First-principles data

formula, symmetry, theory, Hill-averaged shear modulus GH [GPa], isotropic Young's modulus in the Voigt–Reuss–Hill (VRH) scheme [GPa], C11 [GPa], C12 [GPa], C13 [GPa], C33 [GPa]
Ba4AuGa, P4/mmm, DFT (PBEsol), 9.97, 25.09, 41.90, 12.39, 9.73, 19.76
LiNi2P2, I4/mmm, PET-OMAD-S (machine-learned potential), 42.09, 113.8, 199.0, 62.16, 96.57, 260.6